* CoMnRhSi in F-43m, cubic, -3% (001) biaxial strain: DFT-LDA net magnetic moment μ 1.13 μ_B/atom
* C4Cl2F6Te in C2/c: r²SCAN+D3(BJ) unit-cell parameter a 9.492 Å, cell length b 10.87 Å, unit-cell parameter c 8.948 Å, density 2.707 g/cm^3, nearest-neighbor distance averaged over all atoms 1.562 Å, conventional-cell β 106.6 °
* Ca2Pt2Al in Immm, -1.5% uniaxial strain along [001]: DFT (r2SCAN) largest Al–ligand distance in the first coordination shell 2.527 Å, ⟨ε⊥⟩ 0.325 %
* Ag2AlGaS4 in I-4: HSE06@PBE calculated direct band gap 2.691 eV
* CdCsFeH6Rb in P3m1, trigonal, fixed CsRbMgFeH6 cell: optB88-vdW (remark: doubtful) direction-averaged hole mass mh (harmonic mean) 6.932 m_0
* As2CdNa4 in R-3m, rhombohedral, -1.2% (0001) biaxial strain: hybrid DFT (HSE06) strain component in the direction normal to (0001) 0.383 %
* PtZr8 in I4/mmm, tetragonal: PET-MAD-S 1.6 (machine-learned potential) lowest q = 0 optical phonon frequency ν_opt (minus sign if imaginary) -41.96 cm^-1
* Na5CuO2Te in P4/mmm, +2.4% shear strain between [100] and [001]: SCAN calculated direct band gap 2.146 eV
* Zn4SnGeO8 in C2/m: DFT (r2SCAN) CBM effective mass 0.25 m_0
* CdPb2S4Sn in C2/m, monoclinic: DFT (PBEsol) average Cd-site bond length (6 nearest neighbors) 2.749 Å
* Cs3LuF6 in Fm-3m: hybrid DFT (HSE06) formation enthalpy -3.40 eV per atom
* ordered Zn0.875Hg0.125Se0.875Te0.125 in P3m1, trigonal, +1% [0001] uniaxial strain: PET-OMat-S (machine-learned potential) E_strained − E_unstrained 0.674 meV per atom, tension-positive uniaxial stress 0.851 GPa
* Mg2PbTi in P4/mmm, tetragonal: MS2 average volume per atom 20.3 A^3/atom
* C8H32B6CrO2 in P21/c, monoclinic, pressurized to 6 GPa: hybrid DFT (HSE06) (remark: not the ground state; doubtful: the run may have ended in a false, metastable or unconverged electronic or spin state) calculated energy gap 3.40 eV
* tantalum disulfide in R-3m, rhombohedral, pressurized to 4 GPa: DFT (r2SCAN) DOS within ~0.2 eV of EF 0.471 states/eV per atom, mean Fermi velocity ⟨vF⟩ 5.612 10⁵ m/s
* Fe2V3W in P4/mmm, tetragonal: DFT (PBEsol) DOS within ~0.2 eV of EF 1.048 states/eV per atom, degree of spin polarisation around EF 33.01 %, largest local magnetic moment (spin contribution) 0.945 μ_B